First-principles data

Compound & Case & Theory & Remark & Distance from He to the nearest host atom [Å] & Coordination number of He \\
\hline
an extra He atom in amorphous WSi2 & mean over cells, at the highest saddle of the easiest endless path & DFT (r2SCAN) & a learned potential made the glass & 1.85 & 2.3 \\